Calculated properties

With r2SCAN, we obtain for the (10-10) surface of Zr2SnN in P63/mmc (remark: on (10−10), O next to Zr, H to N and Zr) a dissociation barrier of adsorbed H₂O (r2SCAN) of 0.55 eV and a transition-state (TS) energy for H₂O splitting at the r2SCAN level of -0.241 eV.
Calculations on tetragonal Sr₃Zr₂O₇ in I4/mmm, tetragonal with HSE06 yield a calculated lowest direct bandgap of 5.03 eV and a calculated energy gap including spin-orbit interaction of 4.75 eV.
Calculations on La3Ni2Cu3C in Cmcm (no spin) with r2SCAN yield a formation enthalpy of -0.1 eV atom⁻¹.
With r2SCAN, we obtain for monoclinic HfIr in P2₁/m, monoclinic a shear modulus of 62 GPa and a Young's modulus E of 169 GPa.
Calculations on Oᵢ in monoclinic Sn₅Te₇ in C2/m, monoclinic with r²SCAN+rVV10 yield a single-atom oxygen binding energy in the host of 1.22 eV, an effective volume of one added oxygen atom of 14.1 Å³ and an O-induced change in net cell magnetic moment (one atom added) of 0.00 Bohr magnetons.
Calculations on the (111) surface plane of cubic KNa₂Sb in Fm-3m, cubic with r²SCAN+rVV10 (remark: may be polar) yield a surface energy γ of 0.6 J m-2.
Calculations on the (111) surface plane of tetragonal NbZn₂Ga in P4/mmm, tetragonal with r²SCAN+rVV10 yield a surface energy γ of 2.0 J m-2.
With r2SCAN, we obtain for the (511) surface of Mn3Pd7 in Cmmm a surface energy γ of 1.5 J m-2.